Calculated properties

Formula & Symmetry & Functional & Remark & Result \\
\hline
Cd$_{2}$Zn$_{2}$Se$_{3}$Te & C2, No. 5 & r2SCAN & - & calculated energy band gap 1.3 eV \\
Mo3PtS4Te4 & P2/m & HSE06 & doubtful: it includes the strain energy of another functional's geometry & formation energy from the elements -0.3 eV atom⁻¹ \\
CuAu$_{2}$AgIn$_{2}$ & R3m, No. 160 & r2SCAN & - & N(E) within ~0.2 eV of E$_{F}$ 0.381 states/eV per atom \\
NbV$_{4}$Co & F-43m, No. 216 & LDA & - & net spin moment 0.1 μ_B/atom \\